crystal, space group, functional, result
NaMg4Os2H13, P6_3/mmc, r2SCAN meta-GGA, Vzz at the Na nucleus -2.67 ×10²¹ V/m²; EFG asymmetry parameter η at the Na site 0.00; abs(CQ) for Na 6.72 MHz; highest zero-field quadrupole resonance frequency of the Na nuclei 3.36 MHz
La2Al3, Fdd2, r2SCAN meta-GGA, interband contribution to ε2 at 0.5 eV 66; interband contribution to ε2 at 0.75 eV 41; interband contribution to ε2 at 1 eV 33; interband contribution to ε2 at 1.25 eV 33; interband contribution to ε2 at 1.5 eV 32; interband contribution to ε2 at 2 eV 24
Ca2Cu4Sn3Ge, P-4m2, r2SCAN meta-GGA, λ at the reflectance dip 510 nm; R at the reflectance dip 36 %
BaMoSbO6, P312, r²SCAN+U, electron effective mass for density of states calculations 15 m0; NC (300 K) 1.4e+21 cm^-3; energy of the next same-spin conduction band above the lowest conduction band 0.02 eV; mh 4.3 m0; mdh* 4.9 m0; 300 K effective density of valence-band states NV 2.7e+20 cm^-3
Zr2NiRh5, Pbam, r2SCAN meta-GGA, worst-axis ρ0λ 11.8 ×10⁻¹⁶ Ω m²
Cs2CaI3Br, Immm, r²SCAN shifted to the HSE06 gap with spin–orbit coupling, threshold energy for direct absorption of 1 per micrometer 5.05 eV; calculated excess of the optical onset over the energy gap 0.19 eV; threshold energy for direct absorption of 10 per micrometer 5.38 eV; absorption coefficient at 589 nm from direct transitions 0.00 per μm; photovoltaic efficiency limit of a 0.5 μm film from direct optical transitions 0.0 %
ErPdGe, Imm2, r2SCAN meta-GGA, C11 206 GPa; C12 57.5 GPa; C13 115 GPa; C22 156 GPa; C23 69.7 GPa; C33 200 GPa
V2NiRh, I4/mmm, r2SCAN meta-GGA, abs(CQ) for Ni 3.26 MHz; highest zero-field quadrupole resonance frequency of the Ni nuclei 1.63 MHz; Vzz at the Rh nucleus 1.44 ×10²¹ V/m²; EFG asymmetry parameter η at the Rh site 0.00